Q: What does GGA-PBEsol give for a (100) slab of Ge1 La1 P1 Ru2 (space group I4mm, no. 107) (6.2 Å film)?
A: The surface energy σ is 2.00 J m-2.

Task: estimate the r²SCAN result for a (10-10) slab of Li1 S2 Sn1 (space group R-3m, no. 166) (5.4 Å film).
Answer: surface energy σ 0.39 J m-2

Q: What does HSE give for a (11-20) slab of C2 Hf1 N2 Ti3 (space group R3m, no. 160) (7.7 Å film) (remark: doubtful: it includes the strain energy of another functional's geometry)?
A: The surface energy σ is 3.27 J m-2.

Task: estimate the rVV10 result for a (10-10) slab of Al3 Ca3 Ir1 Si2 (space group P-62m, no. 189) (11.8 Å film).
Answer: surface energy σ 1.11 J m-2